DFT results

NbBr$_{5}$ (P$\bar{1}$), r2SCAN+rVV10 optimized structure by r2SCAN0 => theoretical bandgap energy 3.30 eV; vs experimental value: NbBr5 (phase not stated): band gap = 2.0 eV